According to rVV10, a nanosheet of 2H-VSe₂ (1L) has a maximum local spin moment of 0.998 Bohr magnetons, an E_MAE (easy axis > 0) of -0.173 meV/atom, a magnetocrystalline anisotropy constant times film thickness, K·t (positive for an easy axis) of -0.841 mJ/m² and an orbital magnetic moment of the most magnetic element of -0.006 Bohr magnetons.
According to PBEsol, Ba2Bi2O2Te3 [C2/m] has a theoretical electronic band gap of 1.20 eV.
According to r²SCAN, a (110) slab of MgTiTa [No. 129] (9.2 Å thick film) has a mean NN distance of 2.787 angstrom, a separation of the film's two opposite outermost atomic planes of 6.958 angstrom and a minimum interatomic distance of 2.675 angstrom.
According to PBEsol, MgSb2 [Cmce] (remark: doubtful) has an electronic density of states near the Fermi level (within about 0.4 eV) of 0.229 states/eV per atom.
At the rSCAN level, KAgCO3 [Pcca] shows a theoretical largest eigenvalue gap in the neighborhood of the Fermi level of 2.672 eV and a theoretical highest occupied to lowest unoccupied eigenvalue gap of 2.672 eV.
According to r2SCAN+rVV10, Pb_Ga in β-AgGaO₂ (1/8 substitution) has a substitutional energy of 3.48 eV.
According to WC, Co₃AsO₈ [No. 166] has an electronic density of states near the Fermi level (within about 0.4 eV) of 0.707 states/eV per atom, a degree of spin polarisation around E_F of -51.99 % and a maximum local spin moment of 0.471 Bohr magnetons.
According to HSE06, RhIn₄ [No. 123] (remark: doubtful: it includes the strain energy of another functional's geometry) has an E_f of -0.27 eV per atom.
According to LDA, Ta₄Re₂MoIr [No. 47] has an electronic density of states near the Fermi level (within about 0.4 eV) of 0.504 states/eV per atom.
According to r2SCAN+rVV10, Ir_Co in CoNi₂Zn [No. 139] (1/8 substitution) has a substitutional energy of 0.08 eV.
At the HSE06 level, neutral Oᵢ in CaZrTi₂O₇ [No. 5] (33-atom simulation cell, with respect to the elemental phases) shows an energy of formation of 0.90 eV.
At the PBEsol level, a film, in (11-20) orientation, of TiMoC (~8 Å thick, outermost Ti replaced by Hf) shows a theoretical electronic band gap of 0.00 eV.
In experiments on GaP0.75As0.25 (alloy, F-43m), the band gap is 2.12 eV (300 K, indirect, single-crystal epitaxial film, optical measurement). According to HSE06, Ga₄P₃As [No. 121] has a theoretical largest eigenvalue gap in the neighborhood of the Fermi level of 2.093 eV and a theoretical highest occupied to lowest unoccupied eigenvalue gap of 2.093 eV.
At the HSE06 level, a (010) slab of CaInBr₃ [No. 63] (13.8 Å thick film) shows a theoretical electronic band gap of 3.75 eV.
At the HSE06 level, a neutral H interstitial in Al8P6AsSb [Amm2] (32-atom cell) shows a theoretical largest eigenvalue gap in the neighborhood of the Fermi level of 1.563 eV and a theoretical highest occupied to lowest unoccupied eigenvalue gap of 0.000 eV.
According to r²SCAN, a (001) slab of MoSi₂O₆ [No. 15] (4.9 Å thick film) has a conduction band minimum below the vacuum level of 4.45 eV.